Crystal & Case & Theory & Remark & RA_doped − RA_clean [fΩ m²] & Specific resistance (resistance × area) [fΩ m²] & 1 − T̄ (T̄ = mean electron transmission probability) [%] & Area-normalized Landauer conductance [×10¹⁵ S/m²] \\
\hline
Ag-doped Σ5 (001) twist grain boundary of fcc Ir & sitting substitutionally on Ir positions, solute excess counted as 1.35 solute atoms per nm² & PBEsol + Landauer transport & the same calculation in r2SCAN missed its lab check on pure metals' clean boundaries; may not be converged & 0.071 & 0.672 & 57.8 & 0.8610 \\
tungsten at the Σ13 (431) symmetric tilt boundary about the [-111] axis in fcc copper & sitting substitutionally on Cu positions, solute excess counted as 1.02 solute atoms per nm² & LAK + Landauer transport & the same calculation in r2SCAN missed its lab check on pure metals' clean boundaries; may not be converged & 0.262 & 0.409 & 32.1 & 0.7850 \\
phosphorus at the Σ7 twist grain boundary on the (0001) plane of hcp ruthenium & sitting substitutionally on Ru positions, solute excess counted as 0.75 solute atoms per nm² & r2SCAN + Landauer transport & this method missed its lab check on pure metals' clean boundaries; may not be converged & 0.004 & 0.632 & 51.6 & 0.8163 \\
Si segregated to the Σ3 (111)[1-10] symmetric tilt GB in body-centred cubic W & interstitial, 1.44 solute atoms/nm² & LAK + Landauer transport & the same calculation in r2SCAN missed its lab check on pure metals' clean boundaries; the functionals differ widely on the added resistance; may not be converged & -0.040 & 1.63 & 54.6 & 0.3346 \\